Computed values

Calculations on Cu2HgSiS4 in #7 (sheared by +4.5% between the [001] and [010] axes) with HSE yield a lowest optical phonon at the zone centre (negative if imaginary) of 40.48 cm⁻¹.